Formula	Symmetry	System	Method	Remark	Result
MoSc$_{2}$O$_{6}$	No. 121	-	GGA-PBEsol	-	bulk modulus B 157 GPa
L11 CuPt	-	(11$\bar{2}$0)-plane biaxial strain: +4.5%	PET-OMAD-S (machine-learned potential)	-	lowest zone-center optical phonon frequency (negative if imaginary) 86.22 cm⁻¹
GaMg$_{3}$C	No. 221	-	vdW-DF2	-	density of states within about 0.2 eV of the Fermi energy 0.361 states/eV per atom
Ru$_{2}$La$_{2}$GeSi	No. 99	at a pressure of 2 GPa	GGA-PBEsol	-	V/N 20.6 Å³ per atom
WGe$_{2}$	No. 139	(001)-plane biaxial strain: -2%	r²SCAN	-	density of states within about 0.2 eV of the Fermi energy 0.247 states/eV per atom; ⟨v$_{F}$⟩ 4.884 10⁵ m/s; strain energy 17.10 meV per atom; average in-plane stress (σ$_{xx}$ + σ$_{yy}$)/2 (tensile > 0) -9.279 GPa
Zn$_{2}$GeSiP$_{4}$	No. 82	-	GGA-PBEsol	without LO-TO splitting	ω$_{max}$(Γ) 468 cm⁻¹
half-Heusler NiZrGe	-	-	SG4	-	V/N 16.4 Å³ per atom
Al$_{2}$SrC$_{2}$	No. 164	-	r²SCAN	-	electron band mass 0.36 m_0
Al$_{8}$NiNb$_{2}$	No. 123	-	r²SCAN	-	density ρ 4.495 g cm⁻³; avg. NN distance r$_{NN}$ 2.608 Å; unit-cell parameter a 4.017 Å; c lattice constant 10.54 Å; average distance from the Nb site to its 12 nearest neighbors 2.824 Å
ZnSc$_{3}$	No. 139	-	HSE	doubtful: it relaxed to a cell whose proportions differ from the given one's by over 8%	V/N 22.1 Å³ per atom
TiBaLi$_{2}$O$_{4}$	No. 121	-	DFT-LDA	doubtful: it includes the strain energy of another functional's geometry	formation energy from the elements -2.93 eV per atom
Cu$_{2}$KRbO$_{2}$	No. 38	-	r2SCAN+D4	-	V/N 22.2 Å³ per atom